{"compound": "tetragonal CuW2Ta2", "space_group": "I4/mmm, No. 139", "method": "optB86b-vdW", "E_f [eV atom⁻¹]": 0.1}
{"compound": "tetragonal Ti4O5", "space_group": "I4/m, No. 87", "method": "TM", "E_f [eV atom⁻¹]": -2.8}
{"compound": "cubic SrNaAs", "space_group": "F-43m, No. 216", "method": "PBEsol+D3", "E_f [eV atom⁻¹]": -0.9}
{"compound": "trigonal Zn3MgSe4", "space_group": "P3m1, No. 156", "method": "r²SCAN", "E_f [eV atom⁻¹]": -1.0}